Calculated properties

amorphous InGaZnO4 (cooled at 270 K/ps), O atom (bonded to 2 In and 1 Ga; to 2 In, 1 Ga and 1 Zn without the defect; 2.14 Å from the defect) at an O vacancy holding two H (charge +2; as one H on metal and a hydroxyl; the missing O was bonded to 3 Zn; nearest metals Zn at 1.8 Å, Zn at 2.2 Å, Zn at 2.5 Å, Zn at 3.2 Å and In at 3.7 Å) | HSE06 on r2SCAN geometries (remark: such values missed their lab check; a learned potential made the glass) | quadrupole coupling C_Q of ¹⁷O: 3.65 MHz